Computed values

Calculations on ordered Ga0.2Al0.8N (P3m1) with HSE06 yield a net spin moment of 0.0 μB per atom.
With r2SCAN+rVV10, we obtain for MgHfN2 (R-3m) a net spin moment of 0.0 μB per atom.
Calculations on CaV2O6 (calcium metavanadate) (Cmme) with r2SCAN+U yield a net spin moment of 0.0 μB per atom.
Calculations on Tb4FeCr3O12 (P2/m) with r2SCAN+rVV10 (remark: 4f moments left out) yield a net spin moment of 0.0 μB per atom.
Calculations on LiGa2Al (P4/mmm) with r2SCAN yield a net spin moment of 0.0 μB per atom.
Calculations on Be4AlPSe4 (Cmc21) with HSE06 yield a net spin moment of 0.0 μB per atom.
With r2SCAN, we obtain for NaScTi2O6 (C2/c) a net spin moment of 0.0 μB per atom.
With r2SCAN, we obtain for Hf2Nb2C3 (C2/m) a net spin moment of 0.0 μB per atom.